- SnGe2SiO8 (Pmmm): DFT (PBEsol) hole mass (harmonic mean over directions) 1.383 m_e
- LiCH$_3$O$_3$ (#33), -1.5% (001) biaxial strain, out-of-plane dimension fixed: PBEsol+D3 (remark: doubtful) hole mass (harmonic mean over directions) 4.849 m_e
- ordered Ga$_{1.5}$Al$_{0.5}$O$_3$ (#146), under biaxial strain of -3% in the (0001) plane: DFT (PBE) hole mass (harmonic mean over directions) 1.320 m_e, energy relative to the unstrained cell 27.16 meV/atom, mean in-plane stress, positive in tension -15.10 GPa
- ilmenite-type ZnTiO$_3$ (#148): GLLB-SC (remark: doubtful) hole mass (harmonic mean over directions) 1.588 m_e
- InScO$_3$ (#156): GLLB-SC (remark: doubtful) hole mass (harmonic mean over directions) 1.625 m_e
- Cs$_2$AuScCl$_6$ (#164): DFT (PBEsol) (remark: doubtful) hole mass (harmonic mean over directions) 3.436 m_e
- In$_2$ScAlN$_4$ (#8), uniaxially strained by +2% along [100]: AM05 hole mass (harmonic mean over directions) 1.725 m_e, energy relative to the unstrained cell 2.707 meV/atom, uniaxial stress, positive in tension 3.283 GPa
- AgNaCl$_2$ (#166): DFT (PBE) (remark: doubtful) hole mass (harmonic mean over directions) 1.843 m_e
- ordered Ta$_{0.25}$Nb$_{0.75}$N (#25): DFT (PBE) (remark: doubtful) hole mass (harmonic mean over directions) 0.859 m_e
- BaSrTi$_2$O$_6$ (#38), under biaxial strain of +1% in the (010) plane: DFT (PBEsol) hole mass (harmonic mean over directions) 1.199 m_e, energy relative to the unstrained cell 2.410 meV/atom, mean in-plane stress, positive in tension 3.225 GPa
- NaAlTe2 (I4/mcm), -1.5% biaxial strain in the (001) plane, other dimensions held: DFT (PBE) hole mass (harmonic mean over directions) 0.722 m_e, energy relative to the unstrained cell 2.195 meV/atom, mean in-plane stress, positive in tension -0.808 GPa
- Ta3VO10 (Amm2), +4.5% shear strain between [001] and [100]: DFT (PBEsol) (remark: doubtful) hole mass (harmonic mean over directions) 9.173 m_e
- Tl2ClBr (P4/mmm): r2SCAN meta-GGA hole mass (harmonic mean over directions) 0.464 m_e
- ordered AlSe$_{0.625}$S$_{0.375}$ (#6), +2.4% (001) biaxial strain, out-of-plane dimension fixed: PBE+D3 hole mass (harmonic mean over directions) 0.477 m_e
- Sc$_2$Ge$_2$Te$_5$ (#164): vdW-DF-C09 hole mass (harmonic mean over directions) 0.777 m_e
- BaFe$_2$HfO$_6$ (#146), under biaxial strain of -1% in the (10$\bar{1}$0) plane: DFT (PBE) hole mass (harmonic mean over directions) 2.713 m_e, largest spin moment on one atom 3.726 μB, energy relative to the unstrained cell 1.759 meV/atom, mean in-plane stress, positive in tension -2.049 GPa